DFT results

Within r²SCAN with HSE06's shift, non-crystalline (SiO₂)₀.₆₆₃(ZrO₂)₀.₂₁₃(B₂O₃)₀.₀₉(P₂O₅)₀.₀₃₄ (remark: a learned potential made the glass) is found to have a computed Tauc gap energy E_T of 6.07 eV and a refractive index at 633 nm of 1.586.
Within r²SCAN+rVV10, non-crystalline Ge₁₄Se₂₃S₆₃ (remark: a learned potential made the glass) is found to have a mass per unit volume of 2.827 g/cm³, a Young's modulus of elasticity of 11.5 GPa, an average CN of 2.28, a bond length (mean) of 2.207 Å and an energy of formation from the elements of -0.0508 eV/atom.
Within r²SCAN, non-crystalline Sn₁₅Ge₁₉Si₁₆Te₅₀ (remark: a learned potential made the glass) is found to have a static k value of 29.1.
Within r²SCAN+rVV10, amorphous Si77B10Al8Mg5 oxide (remark: a learned potential made the glass) is found to have a mass per unit volume of 2.265 g/cm³, a Young's modulus of elasticity of 65.9 GPa, a mean cationic coordination number ⟨CN⟩ of 3.92, a bond length (mean) of 1.634 Å and an energy of formation from the elements of -2.93 eV/atom.